Simulation summary

With DD-PBE0, we obtain for interstitial H in amorphous InGaZnO4 of low density (5.53 g/cm³) (mean over samples) (remark: a learned potential made the glass; not checked against measurements) an E$_c$ − E(+1/-1) between the ground-state sites of the two charge states (q = -1: hydride only) of -0.28 eV.